1. amorphous Ga-Zn oxide (Ga:Zn = 1:1), Zn atom (neighbours O at 1.90, 1.93 and 1.94 Å; nearest metal Ga at 2.82 Å; 2.62 Å from the defect) at an O vacancy (charge +1; the missing O was bonded to 2 Ga and 1 Zn; nearest metals Ga at 1.8 Å, Ga at 1.9 Å, Zn at 2.6 Å, Ga at 3.5 Å and Ga at 3.8 Å): HSE06 on r²SCAN geometries (remark: a learned potential made the glass; this form is never the stable one in HSE06) Ns↑ − Ns↓ in the atom's PAW sphere 0.000 electrons, α minus β p-electron population in the atom's PAW sphere 0.000 electrons, d component of the site-projected spin magnetisation (PAW sphere) 0.002 electrons